Crystal & Symmetry & Functional & Result \\
\hline
Na$_{6}$AlF$_{12}$ & R$\bar{3}$ & r²SCAN & aluminum 3p occupation number per atom 0.5; DOS-weighted average of E − E$_{VBM}$ over occupied Al 3p states -2.55 eV; fluorine 2p occupation number per atom 5.6; DOS-weighted average of E − E$_{VBM}$ over occupied F 2p states -1.59 eV \\
YSbF$_{8}$ & P2$_{1}$/m & r²SCAN & fluorine 2p occupation number per atom 5.6; DOS-weighted average of E − E$_{VBM}$ over occupied F 2p states -2.25 eV \\
half-Heusler TmAuSn & - & r²SCAN & thulium 5d occupation number per atom 2.2; DOS-weighted average of E − E$_{VBM}$ over occupied Tm 5d states -3.05 eV; gold 5d occupation number per atom 9.5; DOS-weighted average of E − E$_{VBM}$ over occupied Au 5d states -5.76 eV; tin 5s occupation number per atom 1.4; DOS-weighted average of E − E$_{VBM}$ over occupied Sn 5s states -7.90 eV \\
Ca2PtAu & Fm-3m & r²SCAN & platinum 5d occupation number per atom 9.5; occupied Pt 5d band centre relative to E$_{F}$ -2.79 eV; gold 5d occupation number per atom 9.8; occupied Au 5d band centre relative to E$_{F}$ -4.94 eV \\
UTl₃Te₄ & #13 & r2SCAN+rVV10 & tellurium 5s occupation number per atom 1.7; DOS-weighted average of E − E$_{VBM}$ over occupied Te 5s states -10.51 eV; tellurium 5p occupation number per atom 4.2; DOS-weighted average of E − E$_{VBM}$ over occupied Te 5p states -1.94 eV \\
Ti$_{5}$GaTe$_{2}$ & I4/mcm & r²SCAN & tellurium 5s occupation number per atom 1.6; occupied Te 5s band centre relative to E$_{F}$ -13.31 eV; tellurium 5p occupation number per atom 4.3; occupied Te 5p band centre relative to E$_{F}$ -5.22 eV \\
SrZr2N3 & Immm & r²SCAN & zirconium 4d occupation number per atom 2.4; occupied Zr 4d band centre relative to E$_{F}$ -4.19 eV; nitrogen 2p occupation number per atom 4.2; occupied N 2p band centre relative to E$_{F}$ -4.20 eV \\
Rb6ICl5 & C2/m & r2SCAN+rVV10 & rubidium 4p occupation number per atom 6.0; DOS-weighted average of E − E$_{VBM}$ over occupied Rb 4p states -8.87 eV; iodine 5p occupation number per atom 5.7; DOS-weighted average of E − E$_{VBM}$ over occupied I 5p states -0.10 eV; chlorine 3p occupation number per atom 5.8; DOS-weighted average of E − E$_{VBM}$ over occupied Cl 3p states -0.95 eV \\